Crystal; Space group; System; Method; Nearest-neighbour Co–As distance, charge state +2 [angstrom]; Nearest-neighbour Co–As distance, charge state +1 [angstrom]
In3AlAs4; #215; Co(i) defect, chemically ordered alloy; r²SCAN+rVV10; 2.51; 2.43